Simulation summary

| crystal | symmetry | system | theory | remark | result |
|---|---|---|---|---|---|
| Mg3HgTe4 | P-43m | - | PET-OMat-S (machine-learned potential) | - | atomic volume 35.1 Å³ per atom |
| Au<sub>2</sub>HgSiSSe<sub>3</sub> | Cm | - | DFT-r2SCAN | - | computed bandgap 0.85 eV |
| BaSbAsO<sub>6</sub> | P312 | - | DFT-PBEsol | - | atomic volume 14.6 Å³ per atom |
| BiInO3 | Pna21 | +1.2% biaxial strain in the (001) plane | DFT-r2SCAN | - | energy difference ΔE with respect to the unstrained lattice 2.342 meV atom⁻¹; half-trace of the in-plane stress tensor (compression negative) 2.218 GPa |
| CsK<sub>3</sub>Au<sub>2</sub>Bi<sub>2</sub> | Pm | - | AM05 | - | formation energy per atom -0.37 eV/atom |
| BaSr3Zn2 | P4mm | +1% uniaxial strain along [001] | SevenNet-0 (machine-learned potential) | - | minimum optical phonon frequency ω<sub>min</sub> at the Γ point (imaginary modes negative) 20.66 cm^-1 |
| Rh<sub>8</sub>PdPt | P4/m | - | DFT-r2SCAN | without LO-TO splitting | highest Γ-point phonon frequency 231 cm^-1 |
| Sc<sub>2</sub>NiZn | Fm-3m | - | DFT-PBEsol | - | computed bandgap 0.00 eV |
| Na3LiO2 | P-4m2 | - | DFT-r2SCAN | doubtful | harmonic mean of the directional hole effective masses 5.029 m_e |
| ordered In<sub>0.5</sub>Al<sub>0.5</sub>P | P-4m2 | +1% biaxial strain in the (001) plane | WC | - | energy difference ΔE with respect to the unstrained lattice 1.488 meV atom⁻¹; half-trace of the in-plane stress tensor (compression negative) 1.017 GPa |
| YScIn | P4/nmm | - | DFT-r2SCAN | - | atomic volume 27.0 Å³ per atom |
| Pd3In | Pm-3m | +0.75% biaxial strain in the (111) plane | DFT-PBEsol | without LO-TO splitting | highest Γ-point phonon frequency 201 cm^-1 |
| B<sub>4</sub>P<sub>2</sub>AsSb | P-4m2 | -4.5% uniaxial strain along [001] | DFT-r2SCAN | - | atomic volume 13.3 Å³ per atom |
| Ga<sub>6</sub>N<sub>2</sub>SbAs<sub>3</sub> | P1 | - | DFT-r2SCAN | - | computed bandgap 0.00 eV |
| BaLaZn<sub>2</sub>Si<sub>2</sub> | C2/m | - | DFT-PBEsol | - | atomic volume 23.7 Å³ per atom |
| Ta<sub>3</sub>W | Pm-3n | - | DFT-r2SCAN | - | atomic volume 17.8 Å³ per atom |